{"formula": "Ni3Si", "sg": "I4/mmm", "case": "neutral Ni vacancy (site 1 of 3), 32-atom cell", "xc": "r2SCAN+rVV10", "near-Fermi-level density of states (DOS, window half-width ≈ 0.4 eV) [states/eV per atom]": 0.882}
{"formula": "SrCaIrPtSn4", "sg": "Amm2", "xc": "r2SCAN+SOC", "near-Fermi-level density of states (DOS, window half-width ≈ 0.4 eV) [states/eV per atom]": 0.358}
{"formula": "tetragonal Zr2N", "sg": "I4_1/amd, #141", "case": "As on the N site, 1/10 substitution", "xc": "r2SCAN+D3(BJ)-ATM", "near-Fermi-level density of states (DOS, window half-width ≈ 0.4 eV) [states/eV per atom]": 0.439}
{"formula": "TaNb2Mo3", "sg": "P4/mmm", "xc": "HSE06", "near-Fermi-level density of states (DOS, window half-width ≈ 0.4 eV) [states/eV per atom]": 0.629}
{"formula": "monoclinic YCo4Ni8", "sg": "C2/m, #12", "xc": "r2SCAN+rVV10", "near-Fermi-level density of states (DOS, window half-width ≈ 0.4 eV) [states/eV per atom]": 0.948, "spin polarisation of the electronic states near the Fermi level [%]": -64.85, "largest single-site spin moment (m_max) [Bohr magnetons]": 1.834}
{"formula": "monoclinic Ca4Mg", "sg": "Cc, #9", "xc": "HISS", "near-Fermi-level density of states (DOS, window half-width ≈ 0.4 eV) [states/eV per atom]": 0.792}
{"formula": "hexagonal Ag6InSn", "sg": "P-6m2, #187", "case": "Bi on the Sn site, 1/6 substitution", "xc": "optPBE-vdW", "near-Fermi-level density of states (DOS, window half-width ≈ 0.4 eV) [states/eV per atom]": 0.309}
{"formula": "SrRhCoSi2", "sg": "I-4m2", "case": "neutral Co vacancy, 25-atom cell", "xc": "r2SCAN", "near-Fermi-level density of states (DOS, window half-width ≈ 0.4 eV) [states/eV per atom]": 0.390}
{"formula": "hexagonal Ti2PBi", "sg": "P6_3/mmc, #194", "case": "neutral interstitial H atom, supercell of 32 atoms", "xc": "mBEEF", "near-Fermi-level density of states (DOS, window half-width ≈ 0.4 eV) [states/eV per atom]": 0.463}
{"formula": "TaRuPtPd", "sg": "Pmmm", "case": "neutral Pd-on-Pt antisite, 32-atom cell", "xc": "HSE06", "near-Fermi-level density of states (DOS, window half-width ≈ 0.4 eV) [states/eV per atom]": 0.445}
{"formula": "tetragonal TaW4Ir5", "sg": "P4/mmm, #123", "xc": "PBEsol", "near-Fermi-level density of states (DOS, window half-width ≈ 0.4 eV) [states/eV per atom]": 0.538}
{"formula": "orthorhombic Si3C4", "sg": "Imm2, #44", "case": "N on the C site (site 6 of 8), doped with 12.5% nitrogen", "xc": "PBEsol", "near-Fermi-level density of states (DOS, window half-width ≈ 0.4 eV) [states/eV per atom]": 0.060}
{"formula": "monoclinic ordered Cd0.5Zn0.5Sn3O4", "sg": "Pm, #6", "case": "neutral vacancy on the Sn sublattice (site 6 of 6), supercell of 32 atoms", "xc": "LDA", "near-Fermi-level density of states (DOS, window half-width ≈ 0.4 eV) [states/eV per atom]": 0.146}
{"formula": "orthorhombic HfVGa", "sg": "Imma, #74", "xc": "WC", "near-Fermi-level density of states (DOS, window half-width ≈ 0.4 eV) [states/eV per atom]": 0.939}
{"formula": "D019 MoCo3", "case": "W on the Co site, 1/18 substitution", "xc": "r2SCAN+rVV10", "near-Fermi-level density of states (DOS, window half-width ≈ 0.4 eV) [states/eV per atom]": 0.774, "spin polarisation of the electronic states near the Fermi level [%]": -5.90, "M_tot per cell [Bohr magnetons]": 11.31, "largest single-site spin moment (m_max) [Bohr magnetons]": 1.129}
{"formula": "C15 LaRh2", "sg": "Fd-3m, #227", "case": "Ag on the Rh site, 1/16 substitution", "xc": "HISS", "remark": "doubtful: the average over energy may be far from the value at the Fermi level itself, and can even change the other way", "near-Fermi-level density of states (DOS, window half-width ≈ 0.4 eV) [states/eV per atom]": 0.419}